A hydrogen interstitial defect (H_i) in MoTc2Si in Fm-3m, No. 225 was studied in r²SCAN, where its E_b of one added H atom equals -1.00 eV, its relaxation volume Ω_rel of an interstitial hydrogen atom equals 3.0 Å^3 and its net cell magnetic moment change ΔM for one added H atom equals 0.00 μB.
Within BEEF-vdW, interstitial H in Sr3Ca3RhPd2 in P-62m is found to have an E_b of one added H atom of 0.52 eV, a relaxation volume Ω_rel of an interstitial hydrogen atom of 2.1 Å^3 and a net cell magnetic moment change ΔM for one added H atom of 0.00 μB.